{"formula": "ZnAlON", "sg": "Pna21", "xc": "DD-RSH-CAM with spin-orbit coupling", "computed smallest vertical gap relative to the band gap Eg, both from DD-RSH-CAM [eV]": 0.04}
{"formula": "Y₂BaF₈", "sg": "C2/m, no. 12", "xc": "DD-RSH-CAM with spin-orbit coupling", "computed smallest vertical gap relative to the band gap Eg, both from DD-RSH-CAM [eV]": 0.04}
{"formula": "Zn2SiTe4", "sg": "I-4", "xc": "DD-RSH-CAM with spin-orbit coupling", "computed smallest vertical gap relative to the band gap Eg, both from DD-RSH-CAM [eV]": 0.14}
{"formula": "MgK₂Te₂", "sg": "Ibam, no. 72", "xc": "DD-RSH-CAM with spin-orbit coupling", "computed smallest vertical gap relative to the band gap Eg, both from DD-RSH-CAM [eV]": 0.00}
{"formula": "Ca₆N₃IBr₂", "sg": "P3̄m1, no. 164", "xc": "DD-RSH-CAM with spin-orbit coupling", "computed smallest vertical gap relative to the band gap Eg, both from DD-RSH-CAM [eV]": 0.00}
{"formula": "Sc₃YS₆", "sg": "R3̄, no. 148", "xc": "DD-RSH-CAM with spin-orbit coupling", "computed smallest vertical gap relative to the band gap Eg, both from DD-RSH-CAM [eV]": 0.00}
{"formula": "ordered In₀.₇₅Al₀.₂₅Sb", "sg": "P4̄3m, no. 215", "xc": "DD-RSH-CAM with spin-orbit coupling", "computed smallest vertical gap relative to the band gap Eg, both from DD-RSH-CAM [eV]": 0.00}
{"formula": "SnTiO₄", "sg": "I4₁md, no. 109", "xc": "DD-RSH-CAM with spin-orbit coupling", "computed smallest vertical gap relative to the band gap Eg, both from DD-RSH-CAM [eV]": 0.00}
{"formula": "chalcopyrite BeSiAs₂", "xc": "DD-RSH-CAM with spin-orbit coupling", "computed smallest vertical gap relative to the band gap Eg, both from DD-RSH-CAM [eV]": 0.02}
{"formula": "Ag2AlBS4", "sg": "I-4", "xc": "DD-RSH-CAM with spin-orbit coupling", "computed smallest vertical gap relative to the band gap Eg, both from DD-RSH-CAM [eV]": 0.19}
{"formula": "wurtzite-derived Mg₂PN₃", "xc": "DD-RSH-CAM", "computed smallest vertical gap relative to the band gap Eg, both from DD-RSH-CAM [eV]": 0.86}
{"formula": "BaSiO3", "sg": "P212121", "xc": "DD-RSH-CAM with spin-orbit coupling", "computed smallest vertical gap relative to the band gap Eg, both from DD-RSH-CAM [eV]": 0.13}
{"formula": "FeSi-type OsSi", "sg": "P2₁3, no. 198", "xc": "DD-RSH-CAM with spin-orbit coupling", "computed smallest vertical gap relative to the band gap Eg, both from DD-RSH-CAM [eV]": 0.07}
{"formula": "Bi₂CaO₆", "sg": "P3̄1m, no. 162", "xc": "DD-RSH-CAM with spin-orbit coupling", "computed smallest vertical gap relative to the band gap Eg, both from DD-RSH-CAM [eV]": 0.21}
{"formula": "Th2S3-type Ti₂O₃", "xc": "DD-RSH-CAM", "computed smallest vertical gap relative to the band gap Eg, both from DD-RSH-CAM [eV]": 0.13}
{"formula": "DyLi₃P₂", "sg": "P3̄m1, no. 164", "xc": "DD-RSH-CAM", "remark": "4f levels left out", "computed smallest vertical gap relative to the band gap Eg, both from DD-RSH-CAM [eV]": 0.99}
{"formula": "Ca2MgSi2O7", "sg": "P-421m", "xc": "DD-RSH-CAM", "computed smallest vertical gap relative to the band gap Eg, both from DD-RSH-CAM [eV]": 0.51}
{"formula": "Al2(SeO4)3", "sg": "R-3", "xc": "DD-RSH-CAM with spin-orbit coupling", "computed smallest vertical gap relative to the band gap Eg, both from DD-RSH-CAM [eV]": 0.00}
{"formula": "ordered Hf₀.₅Zr₀.₅O₂", "sg": "P2₁/c, no. 14", "xc": "DD-RSH-CAM with spin-orbit coupling", "computed smallest vertical gap relative to the band gap Eg, both from DD-RSH-CAM [eV]": 0.00}
{"formula": "Gd2S3-type Sc₂O₃", "sg": "Pnma, no. 62", "xc": "DD-RSH-CAM", "computed smallest vertical gap relative to the band gap Eg, both from DD-RSH-CAM [eV]": 0.00}
{"formula": "Lu3TaO7", "sg": "C2221", "xc": "DD-RSH-CAM with spin-orbit coupling", "computed smallest vertical gap relative to the band gap Eg, both from DD-RSH-CAM [eV]": 0.12}
{"formula": "AlInCu₂Se₂S₂", "sg": "P1, no. 1", "xc": "DD-RSH-CAM with spin-orbit coupling", "computed smallest vertical gap relative to the band gap Eg, both from DD-RSH-CAM [eV]": 0.00}
{"formula": "Cu2MgSiS4", "sg": "Pmn21", "xc": "DD-RSH-CAM with spin-orbit coupling", "computed smallest vertical gap relative to the band gap Eg, both from DD-RSH-CAM [eV]": 0.00}
{"formula": "NaLaTiO4", "sg": "P4/nmm", "xc": "DD-RSH-CAM with spin-orbit coupling", "computed smallest vertical gap relative to the band gap Eg, both from DD-RSH-CAM [eV]": 0.07}
{"formula": "Sc₂SO₆", "sg": "P2₁2₁2₁, no. 19", "xc": "DD-RSH-CAM", "computed smallest vertical gap relative to the band gap Eg, both from DD-RSH-CAM [eV]": 0.02}
{"formula": "Y4Hf3O12", "sg": "P-1", "xc": "DD-RSH-CAM with spin-orbit coupling", "computed smallest vertical gap relative to the band gap Eg, both from DD-RSH-CAM [eV]": 0.00}
{"formula": "yellow-phase PbRbI₃", "xc": "DD-RSH-CAM with spin-orbit coupling", "computed smallest vertical gap relative to the band gap Eg, both from DD-RSH-CAM [eV]": 0.07}
{"formula": "HfCu₄Te₄", "sg": "P4̄3m, no. 215", "xc": "DD-RSH-CAM with spin-orbit coupling", "computed smallest vertical gap relative to the band gap Eg, both from DD-RSH-CAM [eV]": 0.33}
{"formula": "CuGeAsS", "sg": "Pmn2₁, no. 31", "xc": "DD-RSH-CAM with spin-orbit coupling", "computed smallest vertical gap relative to the band gap Eg, both from DD-RSH-CAM [eV]": 0.24}
{"formula": "ZnMg₂S₃", "sg": "Cmc2₁, no. 36", "xc": "DD-RSH-CAM with spin-orbit coupling", "computed smallest vertical gap relative to the band gap Eg, both from DD-RSH-CAM [eV]": 0.00}
{"formula": "Li2O", "sg": "Pnma", "xc": "DD-RSH-CAM", "computed smallest vertical gap relative to the band gap Eg, both from DD-RSH-CAM [eV]": 0.00}
{"formula": "Nb₆Ca₃O₁₁", "sg": "P3̄m1, no. 164", "xc": "DD-RSH-CAM with spin-orbit coupling", "computed smallest vertical gap relative to the band gap Eg, both from DD-RSH-CAM [eV]": 0.40}